Calculated properties

| Formula | System | Theory | Remark | Log10 of the prefactor of the reaction from the adsorbed state in s⁻¹ (250 °C) | Log10 of the rate constant of the reaction from the adsorbed state in s⁻¹ (250 °C) |
|---|---|---|---|---|---|
| amorphous SiO2 surface bearing 4.1 OH groups per nm² | reaction O-[C6H15Si]* + HfCl4 → O-HfCl3* + [C6H15Si]Cl at a full inhibitor layer of butyl(dimethylamino)dimethylsilane (bound by SiMe2(nBu)(NMe2) + H* → SiC6H15* + C2H7N; 2.1 per nm²), less one molecule per cell,, 1.45 nm² cell, gas at 10 Pa | transition-state theory on r²SCAN+rVV10 | not checked against measurements; one patch of a glass that a learned potential made; the slab has a lower form; with estimated vibrations | 13.1 | -2.2 |